DFT results

Mg4Sb2N in I4/mmm by TM -> N(E) within ~0.2 eV of EF 0.399 states/eV per atom
Nb2BiS6 in No. 12 by DFT-PBEsol -> bulk modulus B0 49 GPa